DFT results

ordered CdS0.5Se0.5, isolated sheet
functional: DFT-PBEsol
remark: doubtful
E_vac − E_CBM: 4.73 eV